## RbSbF₆ (R-3, rhombohedral)
r²SCAN results
highest vibration at Γ, without the longitudinal shift: 638 cm⁻¹
strongest Raman line between 120 and 400 cm⁻¹: 282 cm⁻¹
scattering efficiency of the strongest Raman line between 120 and 400 cm⁻¹: 15.4 10⁻⁹ per cm and steradian
scattering efficiency of all the Raman lines between 120 and 400 cm⁻¹, longitudinal ones aside: 25.3 10⁻⁹ per cm and steradian
share of the strongest Raman line between 120 and 400 cm⁻¹ in the spectrum's area: 16 %

## LiSr₂CuH₆ (P4/mmm, tetragonal)
r²SCAN results
highest vibration at Γ, without the longitudinal shift: 1167 cm⁻¹

## α-BiTaO₄
r²SCAN results
highest vibration at Γ, without the longitudinal shift: 902 cm⁻¹
strongest Raman line between 700 and 1400 cm⁻¹: 749 cm⁻¹
scattering efficiency of the strongest Raman line between 700 and 1400 cm⁻¹: 90.3 10⁻⁹ per cm and steradian
scattering efficiency of all the Raman lines between 700 and 1400 cm⁻¹, longitudinal ones aside: 96.1 10⁻⁹ per cm and steradian
share of the strongest Raman line between 700 and 1400 cm⁻¹ in the spectrum's area: 2 %

## MoO₂F₂·H₂O (P2₁/m, monoclinic)
r²SCAN results
highest vibration at Γ, without the longitudinal shift: 3672 cm⁻¹
strongest Raman line between 700 and 1400 cm⁻¹: 824 cm⁻¹
scattering efficiency of the strongest Raman line between 700 and 1400 cm⁻¹: 815.0 10⁻⁹ per cm and steradian
scattering efficiency of all the Raman lines between 700 and 1400 cm⁻¹, longitudinal ones aside: 948.0 10⁻⁹ per cm and steradian
share of the strongest Raman line between 700 and 1400 cm⁻¹ in the spectrum's area: 61 %